At the r2SCAN meta-GGA level, C migration by the interstitial mechanism in RhSi (Pnma) (at the highest saddle for diffusion along [100], C next to 3 Rh and 2 Si) (remark: rough, from a coarse k-mesh) shows a V_rel of 9.5 Å3.

At the r2SCAN meta-GGA level, the Mn interstitial in ZrSiO₄ (zirconium(IV) silicate) (I4₁/amd, no. 141) (in the most stable geometry along its diffusion pathway) (remark: not checked against measurements) shows a relaxation volume at charge +3, Fermi level at the top of the valence band of 11.6 Å3 and a relaxation volume for q = +3, EF at the CBM of 24.8 Å3.

According to r2SCAN meta-GGA, the As-As pair (As(Ge)–As(Ge)) in diamond-cubic germanium (Fd3̄m, no. 227) (most stable geometry for each charge state) has a relaxation volume ΔV_rel of the 0 charge state of 6.4 Å3, a biaxial strain coefficient of the formation energy, (001) plane, tensile strain positive, charge state q = 0 of -37 meV/%, a strain derivative of the defect formation energy for uniaxial stress along [110] (tensile strain positive), charge state 0, minimum over defect orientations of -41 meV/% and a dE_f/dε for uniaxial stress ∥ [110] (ε > 0 in tension, q = 0, max. over orientations) of 5 meV/%.

At the DD-r2SCAN level, the As-As pair (As(Ge)–As(Ge)) in rutile germanium oxide (most stable geometry for each charge state) (remark: not checked against measurements) shows a relaxation volume ΔV_rel of the 0 charge state of 8.8 Å3, a biaxial strain coefficient of the formation energy, (001) plane, tensile strain positive, charge state q = 0 of -128 meV/% and a strain derivative of the defect formation energy under uniaxial tension along [100], charge state 0 of -34 meV/%.

At the DD-r2SCAN level, a Na dopant on a Ga site in ZB gallium monoarsenide (most stable geometry for each charge state) shows a relaxation volume at charge -2, Fermi level at the top of the valence band of 14.3 Å3, a relaxation volume for q = -2, EF at the CBM of -22.2 Å3, a dE_f/dε_∥ ((001) biaxial strain, tension positive, charge state -2, EF = E_VBM) of -77 meV/% and a formation energy strain slope, uniaxial tension ∥ [110], q = -2, EF − E_VBM = 0 of -38 meV/%.

According to r2SCAN meta-GGA, the B-Si pair (B(Si)–Si(Hf)) in zircon-type hafnium(IV) silicate (most stable geometry for each charge state) (remark: not checked against measurements) has a relaxation volume at charge -1, Fermi level at the top of the valence band of -14.3 Å3, a relaxation volume for q = -1, EF at the CBM of -18.3 Å3, a dE_f/dε_∥ ((001) biaxial strain, tension positive, charge state -1, EF = E_VBM) of 406 meV/%, a minimum ∂E_form/∂ε over orientations, uniaxial tension along [100] with lateral relaxation, charge state -1, Fermi level at Ev of 142 meV/% and a max ∂E_form/∂ε for [100] uniaxial stress, tension positive, maximum taken over orientations, charge state q = -1, εF = VBM of 243 meV/%.

According to HSE06 hybrid DFT, Hf on La's site next to interstitial O in hexagonal La2O3 (P-3m1) (in its lowest form at each charge) (remark: not checked against measurements) has a relaxation volume at charge +2, Fermi level at the top of the valence band of 7.2 Å3 and a relaxation volume for q = +2, EF at the CBM of 8.9 Å3.

According to r2SCAN meta-GGA, Zn on Al's site next to a vacancy of O in α-Al2O3 (R-3c) (in its lowest form at each charge) (remark: not checked against measurements) has a relaxation volume at charge +1, Fermi level at the top of the valence band of 5.6 Å3, a relaxation volume for q = +1, EF at the CBM of 13.5 Å3, a dE_f/dε_∥ ((001) biaxial strain, tension positive, charge state +1, EF = E_VBM) of -70 meV/%, a minimum ∂E_form/∂ε over orientations, uniaxial tension along [100] with lateral relaxation, charge state +1, Fermi level at Ev of -53 meV/% and a max ∂E_form/∂ε for [100] uniaxial stress, tension positive, maximum taken over orientations, charge state q = +1, εF = VBM of 20 meV/%.

At the r2SCAN meta-GGA level, the Sr-vacancy pair (Sr(Hf)–V(O)) in ordered Hf₀.₅Zr₀.₅O₂ (Pc, no. 7) (ordered alloy, lowest-energy configuration for each charge state) (remark: not checked against measurements) shows a relaxation volume at charge -1, Fermi level at the top of the valence band of 9.9 Å3 and a relaxation volume for q = -1, EF at the CBM of 7.8 Å3.

According to DD-r2SCAN, the In-vacancy pair (In(Zn)–V(Se)) in zinc blende ZnSe (most stable geometry for each charge state) (remark: not checked against measurements) has a relaxation volume at charge -1, Fermi level at the top of the valence band of -15.3 Å3, a relaxation volume for q = -1, EF at the CBM of -26.5 Å3, a lower bound over defect orientations of the formation energy change per unit tensile biaxial strain in the (001) plane, charge -1, Fermi level at VBM of -1 meV/%, a maximum dE_f/dε over defect orientations for biaxial tensile strain in the (001) plane, q = -1, EF at the VBM of 160 meV/%, a minimum ∂E_form/∂ε over orientations, uniaxial tension along [110] with lateral relaxation, charge state -1, Fermi level at Ev of -10 meV/% and a max ∂E_form/∂ε for [110] uniaxial stress, tension positive, maximum taken over orientations, charge state q = -1, εF = VBM of 86 meV/%.

At the HSE06 hybrid DFT level, Ca on Ga's site next to interstitial Li in wurtzite GaN (P63mc) (in its lowest form at each charge) (remark: not checked against measurements) shows a relaxation volume at charge +1, Fermi level at the top of the valence band of 14.7 Å3, a relaxation volume for q = +1, EF at the CBM of 20.8 Å3, a dE_f/dε_∥ ((001) biaxial strain, tension positive, charge state +1, EF = E_VBM) of -353 meV/%, a minimum ∂E_form/∂ε over orientations, uniaxial tension along [100] with lateral relaxation, charge state +1, Fermi level at Ev of -129 meV/% and a max ∂E_form/∂ε for [100] uniaxial stress, tension positive, maximum taken over orientations, charge state q = +1, εF = VBM of -100 meV/%.

According to DD-r2SCAN, the Si-Sn pair (Si(Zn)–Sn(Zn)) in wurtzite zinc monoxide (most stable geometry for each charge state) (remark: not checked against measurements) has a relaxation volume at charge +2, Fermi level at the top of the valence band of 10.1 Å3, a relaxation volume for q = +2, EF at the CBM of 15.0 Å3, a dE_f/dε_∥ ((001) biaxial strain, tension positive, charge state +2, EF = E_VBM) of -66 meV/%, a minimum ∂E_form/∂ε over orientations, uniaxial tension along [100] with lateral relaxation, charge state +2, Fermi level at Ev of -33 meV/% and a max ∂E_form/∂ε for [100] uniaxial stress, tension positive, maximum taken over orientations, charge state q = +2, εF = VBM of 11 meV/%.

According to r2SCAN meta-GGA, carbon trapped by the nickel vacancy in NiSi₂ (nickel disilicide) (Fm3̄m, no. 225) (C coordinated by 4 Si) (remark: rough, from a coarse k-mesh) has a V_rel of 0.1 Å3.

At the DD-r2SCAN level, the Al-vacancy pair (Al(Y)–V(Y)) in cubic yttrium(III) oxide (most stable geometry for each charge state) (remark: not checked against measurements) shows a relaxation volume at charge -3, Fermi level at the top of the valence band of 4.6 Å3, a relaxation volume for q = -3, EF at the CBM of -9.5 Å3, a lower bound over defect orientations of the formation energy change per unit tensile biaxial strain in the (001) plane, charge -3, Fermi level at VBM of -132 meV/%, a maximum dE_f/dε over defect orientations for biaxial tensile strain in the (001) plane, q = -3, EF at the VBM of 18 meV/%, a minimum ∂E_form/∂ε over orientations, uniaxial tension along [110] with lateral relaxation, charge state -3, Fermi level at Ev of -138 meV/% and a max ∂E_form/∂ε for [110] uniaxial stress, tension positive, maximum taken over orientations, charge state q = -3, εF = VBM of 98 meV/%.

According to r2SCAN meta-GGA, a Re dopant on a Si site in zinc blende Si₀.₅Ge₀.₅ (ordered alloy, lowest-energy configuration for each charge state) (remark: not checked against measurements) has a relaxation volume at charge -1, Fermi level at the top of the valence band of 2.6 Å3, a relaxation volume for q = -1, EF at the CBM of 5.4 Å3, a dE_f/dε_∥ ((001) biaxial strain, tension positive, charge state -1, EF = E_VBM) of -18 meV/% and a formation energy strain slope, uniaxial tension ∥ [110], q = -1, EF − E_VBM = 0 of -9 meV/%.

According to HSE06 hybrid DFT, Ca on La's site next to Mg on Al's site in rhombohedral LaAlO3 (R-3c) (in its lowest form at each charge) (remark: rough, as the host's stress is far from linear; the pair may not be bound; not checked against measurements) has a relaxation volume at charge -2, Fermi level at the top of the valence band of 6.2 Å3, a relaxation volume for q = -2, EF at the CBM of 9.1 Å3, a dE_f/dε_∥ ((001) biaxial strain, tension positive, charge state -2, EF = E_VBM) of -123 meV/% and a formation energy strain slope, uniaxial tension ∥ [100], q = -2, EF − E_VBM = 0 of -27 meV/%.

According to HSE06 hybrid DFT, S on C's site next to interstitial N in 4H-SiC (P63mc) (in its lowest form at each charge) (remark: not checked against measurements) has a relaxation volume at charge +1, Fermi level at the top of the valence band of 19.0 Å3, a relaxation volume for q = +1, EF at the CBM of 19.4 Å3, a dE_f/dε_∥ ((001) biaxial strain, tension positive, charge state +1, EF = E_VBM) of -700 meV/%, a minimum ∂E_form/∂ε over orientations, uniaxial tension along [100] with lateral relaxation, charge state +1, Fermi level at Ev of -364 meV/% and a max ∂E_form/∂ε for [100] uniaxial stress, tension positive, maximum taken over orientations, charge state q = +1, εF = VBM of -120 meV/%.

According to r2SCAN meta-GGA, the S-vacancy pair (S(O)–V(Ga)) in monoclinic gallia (most stable geometry for each charge state) (remark: not checked against measurements) has a relaxation volume at charge -3, Fermi level at the top of the valence band of 8.5 Å3, a relaxation volume for q = -3, EF at the CBM of -13.2 Å3, a dE_f/dε_∥ ((001) biaxial strain, tension positive, charge state -3, EF = E_VBM) of 38 meV/% and a formation energy strain slope, uniaxial tension ∥ [100], q = -3, EF − E_VBM = 0 of -64 meV/%.

At the r2SCAN meta-GGA level, Oᵢ migration in MoSi₂ (moly disilicide) (I4/mmm, no. 139) (at the highest-energy saddle point for 3D diffusion, O coordinated by 2 Si) (remark: rough, from a coarse k-mesh) shows a V_rel of 9.6 Å3.

At the r2SCAN meta-GGA level, one extra P atom in CoSi₂ (cobalt disilicide) (Fm3̄m, no. 225) (having replaced one Co by kick-out, that Co pushed off its site) (remark: a host atom left its site as it relaxed; probably only metastable against splitting into two defects) shows an Ω_rel (supercell size: 192 sites) of 14.4 Å3, a separation between the defect atom and its nearest Co neighbour of 2.11 Å and a Q_Bader(P), defect atom of -1.43 e.

At the r2SCAN meta-GGA level, the W-Y pair (W(Hf)–Y(Hf)) in baddeleyite-type hafnium dioxide (most stable geometry for each charge state) (remark: not checked against measurements) shows a relaxation volume at charge +1, Fermi level at the top of the valence band of 1.0 Å3, a relaxation volume for q = +1, EF at the CBM of 1.8 Å3, a dE_f/dε_∥ ((001) biaxial strain, tension positive, charge state +1, EF = E_VBM) of -16 meV/% and a formation energy strain slope, uniaxial tension ∥ [100], q = +1, EF − E_VBM = 0 of 21 meV/%.

According to DD-r2SCAN, the Li-vacancy pair (Li(Be)–V(Be)) in wurtzite beryllium monoxide (most stable geometry for each charge state) (remark: not checked against measurements) has a relaxation volume at charge -1, Fermi level at the top of the valence band of 7.9 Å3, a relaxation volume for q = -1, EF at the CBM of -0.3 Å3, a dE_f/dε_∥ ((001) biaxial strain, tension positive, charge state -1, EF = E_VBM) of -290 meV/%, a minimum ∂E_form/∂ε over orientations, uniaxial tension along [100] with lateral relaxation, charge state -1, Fermi level at Ev of -139 meV/% and a max ∂E_form/∂ε for [100] uniaxial stress, tension positive, maximum taken over orientations, charge state q = -1, εF = VBM of -94 meV/%.

At the HSE06 hybrid DFT level, the Sn-Zn pair (Sn(In)–Zn(In)) in bixbyite indium sesquioxide (most stable geometry for each charge state) (remark: not checked against measurements) shows a relaxation volume ΔV_rel of the 0 charge state of -5.9 Å3, a lowest (most negative or least positive) strain derivative of the formation energy among defect orientations, (001) biaxial tension, q = 0 of 62 meV/%, a max. slope of formation energy vs. (001) biaxial tensile strain across orientational variants of the defect, charge 0 of 67 meV/%, a strain derivative of the defect formation energy for uniaxial stress along [110] (tensile strain positive), charge state 0, minimum over defect orientations of 6 meV/% and a dE_f/dε for uniaxial stress ∥ [110] (ε > 0 in tension, q = 0, max. over orientations) of 39 meV/%.

At the HSE06 hybrid DFT level, the F-Sn pair (F(O)–Sn(Si)) in α-quartz silicon(IV) oxide (P3₂21, no. 154) (most stable geometry for each charge state) (remark: not checked against measurements) shows a relaxation volume ΔV_rel of the 0 charge state of 33.6 Å3.